Computed values

gaseous AlBr3(C2H4)⁺, doublet, cation of: tribromo(ethylene)aluminium by ωB97X-D3(BJ) -> distance from the Al centre to the nearest ligand Br atom 2.191 Å, largest Al–Br separation between centre and ligand 2.317 Å, distance from the Al centre to the nearest ligand C atom 2.364 Å, largest Al–C separation between centre and ligand 2.371 Å, smallest bromine–aluminum–bromine angle 77 deg, θ_max(Br–Al–Br) 126 deg